DFT-PBEsol gives fluorine at the Σ3 (112)[1$\bar{1}$0] symmetric tilt grain boundary in fcc copper (solute coverage of one atom per 0.63 nm²) (remark: only its sign in r2SCAN was checked against measurements) a Rice-Wang change in cleavage work per impurity atom (negative when embrittling), impurity at its minimum-energy site on either cleaved surface of -2.46 eV.